ZrCaP (P4/nmm) | PET-OMAD-S (machine-learned potential) | bulk modulus B0 67 GPa
ordered Co6Hf0.5Ti0.5Si4 (P-6m2) | PET-OMat-S (machine-learned potential) | bulk modulus B0 207 GPa
MoVTaC2 (R3m) | HISS+SOC | calculated energy gap 0.0 eV
InMg7 (P-6m2) | r²SCAN | formation energy from the elements 0.0 eV per atom
Sn4CuNiCa2(010) surface (Amm2), d_slab = 10.9 Å | r²SCAN+rVV10 | near-Fermi-level density of states (DOS, window half-width ≈ 0.2 eV) 0.421 states/eV per atom
ordered Zr0.25Ti1.75O (P3m1) | GGA-PBEsol | formation energy from the elements -1.9 eV per atom
Ta2SrO6 (Pnma), Ca_Sr center, 1 out of 4 | GGA-PBEsol | calculated widest band gap in the vicinity of the Fermi level 3.424 eV | calculated energy gap between occupied and unoccupied states 3.424 eV; vs experimental value: undoped Ta2SrO6 (orthorhombic, Pnma): band gap = 4.4 eV
ZrICl (C2/m) | rVV10 | bulk modulus B0 33 GPa
IrZr6Sb2 (P-62m) | PET-OMat-S (machine-learned potential) | formation energy from the elements -0.7 eV per atom
IrRu2Sc3(110) surface (P4/mmm), d_slab = 6.7 Å | GGA-PBEsol | surface energy 2.2 J/m2
Ni4PdPt4Fe3 (Pm), V_Ni^{0} center (next to 4 Fe, 4 Ni, 2 Pd and 2 Pt), 24-atom cell, μi = μi(pure element) | HSE (remark: doubtful: it includes the strain energy of another functional's geometry) | formation energy 1.7 eV
Zn3LaN3 (P63/mmc) | DD-r²SCANH | calculated widest band gap in the vicinity of the Fermi level 1.862 eV | calculated energy gap between occupied and unoccupied states 1.862 eV
Co4Mn3Si (I4/mmm), Zn_Mn center (site 1 of 2), 1 out of 12 | PBEsol+DMFT | largest screened d-shell local moment in the paramagnetic phase 3.291 Bohr magnetons | instantaneous d-shell moment (maximum over sites) 3.503 Bohr magnetons
Al4Ga4ON7 (Cm), pair in the far arrangement | optB88-vdW (remark: doubtful: it includes the strain energy of another functional's geometry) | pair interaction energy (negative = attractive) 0.298 eV
Pt3CoFe2, (010) thin film, approximately 11 Å in thickness, {110}-oriented with respect to the parent tetragonal axes | GGA-PBEsol | electron work function 5.1 eV
Hf5MoN6 (P-62m), (10-10) surface, 13.8 Å film | r²SCAN | surface energy 2.6 J/m2